First-principles data

spinel MgTi2O4, biaxially strained by -2.4% in the (001) plane
functional: r2SCAN
density of states within about 0.4 eV of the Fermi energy: 0.562 states/eV per atom
E_strained − E_unstrained: 9.358 meV per atom
mean in-plane normal stress in the tension-positive convention: -5.672 GPa

In4Ga2N3As3 (Cm, monoclinic)
functional: PBE+D3(BJ)
density of states within about 0.4 eV of the Fermi energy: 0.154 states/eV per atom